At the PET-OMat-S (machine-learned potential) level, a (010)-oriented surface of ordered ZnS0.2Se0.4Te0.4 (#8) (6.1 Å thick film) shows a surface formation energy of 0.28 J m⁻². At the HSE06 level, Sn4AuSb3 (#31) shows a density of states N(E) averaged over approximately EF ± 0.4 eV of 0.093 states/eV per atom. According to HSE12s, the (100) surface of HfTaC2 (P4/nmm) (4.8 Å film) has a density of states N(E) averaged over approximately EF ± 0.2 eV of 0.256 states/eV per atom. According to rev-vdW-DF2, ordered Ba0.5Sr0.5Ag4Zn (#187) has a calculated energy gap of 0.00 eV. At the EAM (force field) level, CuNiCo4 (#156) shows a single-crystal elastic constant C44 of 57.56 GPa, a Voigt-Reuss-Hill Poisson ratio ν_VRH of 0.325, a polycrystalline P-wave velocity of 5.384 km/s, a transverse wave speed cT in a polycrystalline solid of 2.740 km/s and an elastic Debye temperature θD of 408.5 K. At the PBEsol level, IrCs2ClBr5 (#107) shows a density of states N(E) averaged over approximately EF ± 0.4 eV of 0.682 states/eV per atom, a near-EF spin polarization of -28.05 % and a maximum local spin moment of 0.520 μB. According to r2SCAN, Zn(Tl) in Tl2BaS2 (#166) (1 of 14 replaced) (remark: doubtful: it includes the strain energy of another functional's geometry) has a substitutional energy of 1.05 eV. According to PBEsol, a (100)-oriented surface of SnRu2Mg2 (#127) (13.2 Å thick film) has a density of states N(E) averaged over approximately EF ± 0.2 eV of 0.949 states/eV per atom.